1. MgGePb2N4 in Fmm2: optB88-vdW DOS within ~0.4 eV of EF 0.353 states/eV per atom, ΔE vs. I-4 order 52.91 meV per atom
2. La3FeAl2O9 in Cmmm, +3% (001) biaxial strain: LDA DOS within ~0.4 eV of EF 0.155 states/eV per atom, electron spin polarization in an energy window around EF -66.07 %, largest local magnetic moment (spin contribution) 3.503 μB
3. HfW2TiSi8 in Amm2, at the lattice parameters of HfZr2TiSi8: PBEsol+SOC DOS within ~0.4 eV of EF 0.522 states/eV per atom
4. CoAl in R-3m, ↑↓↑↓ spin stacking of (0001) planes: LDA DOS within ~0.4 eV of EF 0.997 states/eV per atom, largest local magnetic moment (spin contribution) 0.610 μB
5. HfTiTaN3 in P-3m1: LDA DOS within ~0.4 eV of EF 0.397 states/eV per atom
6. Ti2W2AlC3 in P3m1, uniaxial strain ∥ [0001]: +2%: PBE DOS within ~0.4 eV of EF 0.303 states/eV per atom, energy difference ΔE with respect to the unstrained lattice 4.356 meV per atom, longitudinal stress in uniaxial tension (+) or compression (−) 5.901 GPa
7. Ti3CN2 in C2/m, -3% biaxial strain in the (001) plane: r2SCAN DOS within ~0.4 eV of EF 0.319 states/eV per atom
8. GeBiGa3Te7 in P3m1, +0.75% biaxial strain in the (0001) plane: PBEsol (remark: doubtful: the average over energy may be far from the value at the Fermi level itself, and can even change the other way) DOS within ~0.4 eV of EF 0.342 states/eV per atom